Computed values

With r2SCAN+rVV10, we obtain for a surface O atom (bonded to Si, and to Hf of the adsorbate; 0.8 Å below the adsorbate-free surface's top heavy atom) beside reacted HfCl4 (split into Cl3Hf (on O) and Cl (on Si)) on dehydrated a-SiO$_2$ (strained, exposed Si sites, 1.4 free OH nm⁻²) (coverage 0.69 per nm²) (remark: one small patch, and a learned potential made the glass; the surface is metastable, as it has a lower form; other products may be lower) a bond length O-Si of 1.63 Å and a bond length O-Hf (to the adsorbate) of 1.90 Å.